We ran RPBE on r²SCAN geometries on one impact of a neutral 50 eV Ar atom on Mo(110), with half a layer of O in threefold hollows (2×1) (incident at 55° from the normal, on a line that passes 1.28 Å from O 1.1 Å above the top and 1.56 Å from Mo at the top, slab at 0 K) (remark: not checked against measurements; one trajectory, not a mean) and found that its net energy change of the relaxed slab plus any departed species at rest, relative to the pristine slab and the free projectile is 1.90 eV.
When W-O bond breaking by HF$_2$⁻(aq) in WO$_3$ modeled as a WO$_2$(OH)-OWO$_2$OH cluster (3 additional explicit waters, etchant concentration 1 mol/L, via initial coordination of the entering group to the metal) is calculated with ωB97M-V/SMD//B3LYP-D4 (remark: this method missed its lab check; includes the metal's uptake of water; the metal may hold too few waters; forms with a further bridge, which can be much lower, were left out), the ΔE$_{el}$(separated reactants → reactant complex) is -127.9 kJ/mol, the electronic energy of intermediate I1 (bond retained, non-aqua ligand newly attached to the metal) measured from the separated-reactant limit is -174.5 kJ/mol, the SCF energy of TS2 relative to the separated reactants, W-F bond making with H transfer is -138.8 kJ/mol, the relative electronic energy of intermediate 2 with the bond uncleaved and a new ligand other than water at the metal center (separated reactants = 0) is -198.8 kJ/mol and the E$_{elec}$(TS3, W–O cleavage) − ΣE_elec(isolated reactants) is -136.3 kJ/mol.
When gaseous FeO2 (name: iron dioxide) is calculated with G0W0@ωB97X-D3(BJ)//ωB97X-D3(BJ) (remark: not checked against measurements; a ground state's spin is unsure), the binding energy of occupied level 13 counted down from the HOMO, degenerate levels counted once is 15.6 eV, the binding energy of occupied level 14 counted down from the HOMO, degenerate levels counted once is 15.9 eV, the binding energy of occupied level 15 counted down from the HOMO, degenerate levels counted once is 28.1 eV and the binding energy of occupied level 16 counted down from the HOMO, degenerate levels counted once is 28.9 eV.
When the etch step (*Si)(*SiH)2Si(NH2) + H2O(g) → (*Si)(*SiH)Si(NH2)(OH) + *SiH2 (H2O breaking the Si-Si chain bond) on slab of Si(110) whose top-layer atoms are each capped with one H (in-plane cell area of 1.25 nm²) is calculated with transition-state theory on HSE06-D3(BJ)//r²SCAN+rVV10 with a ωB97M-V cluster correction (remark: r2SCAN+rVV10 missed its lab check on barriers), the log10 of the rate of passage through the TS in s⁻¹ per free site from the gas-phase reactant at 1 Torr and 25 °C is -33.3, the log10 of the rate of passage through the TS in s⁻¹ per free site from the gas-phase reactant at 1 Torr and 250 °C is -18.3, the log10 of the rate of passage through the TS in s⁻¹ per free site from the gas-phase reactant at 1 Torr and 600 °C is -10.1, the decadic logarithm of the barrier-crossing rate constant in s⁻¹ from the adsorbed state at 25 °C is -27.7 and the decadic logarithm of the barrier-crossing rate constant in s⁻¹ from the adsorbed state at 250 °C is -11.3.
When extra O atom at an interstitial site near the amorphous Al$_2$O$_3$/amorphous InGa$_3$Zn$_2$O$_8$ interface (2.2 Å deep in amorphous InGa$_3$Zn$_2$O$_8$ measured from interface 1, +2 state with 1 Al, 1 In and 1 Zn neighbours, -2 state with 2 Al, 1 Ga and 1 Zn neighbours) is calculated with DFT-HSE06 (remark: one site in one model; the defect moves or rebonds away from this site; this method missed its lab check), the Fermi-contact term A$_{iso}$ for O-17, atom of highest spin density, q = +2 is -41.0 MHz.
We ran r²SCAN+rVV10 on a surface Ni atom (bonded to 4 Si, and to C and Zn of the adsorbate; 0.3 Å above the adsorbate-free surface's top heavy atom) beside intact adsorbed ZnEt2 on bare (010) surface of NiSi (space group Pnma, b < a and b < c) (adsorbed at a surface density of 0.44 × 10¹⁴ per cm²) (remark: the thin slab distorts; the surface is metastable, as it has a lower form; at best metastable, as a reacted form is lower) and found that its smallest bond length d(Ni–Si) is 2.27 Å, its d$_{max}$(Ni–Si) is 2.40 Å, its bond length between surface Ni and adsorbate C is 2.17 Å and its bond length between surface Ni and adsorbate Zn is 2.40 Å.
When the gas-phase ligand exchange MoO2F2 + TiCl4 → MoO2ClF + TiCl3F is calculated with ωB97M-V on a saddle from the learned potential OrbMol-v2 (remark: not checked against measurements; DFT didn't confirm this saddle), the electronic energy of the transition state for step 1 of 2 on the singlet pathway relative to the separated reactants is -14.9 kJ/mol.
We ran r²SCAN on r²SCAN+rVV10 geometries on the reaction Si-C + CH3OH → Si-OCH3 + H-C of one molecule with one Si-C bond in hydrogen-free silicon oxycarbide glass with 9 atomic percent carbon (simulated as Si$_{42}$C$_{10}$O$_{64}$) (one site selected for low TS energy, d(Si–C) = 1.94 Å, attacked Si with 3 O and 1 C neighbors, leaving C with 4 Si, ∠Si–C–Si = 106°, 110°, 114° from the attacked bond) (remark: the same calculation in r2SCAN+rVV10 missed its lab check on reaction energies; the glass is a bond-switching model) and found that its reaction energy relative to the gas-phase molecule and the pristine glass (negative = exothermic) is -0.95 eV.